First-principles data

[DFT-HSE06] w-aluminum nitride, Ti at the Al position adjacent to Y at the Al position (Ti_Al–Y_Al), charge -1, spin 1, about Cs symmetry, nucleus: Al with 4 N at 1.83 to 1.91 Å, 3.17 Å from the atom with the most spin, mean of 2 alike: quadrupole coupling constant C_Q(²⁷Al) = -3.94 MHz, quadrupolar asymmetry parameter η_Q = 0.47, Voronoi spin population of the atom = 0.010 electrons, s-orbital spin population in the atom's PAW sphere = 0.001 electrons, local p-channel spin population (PAW-sphere projection) = 0.002 electrons, atomic d spin population ρ_d (PAW sphere) = 0.001 electrons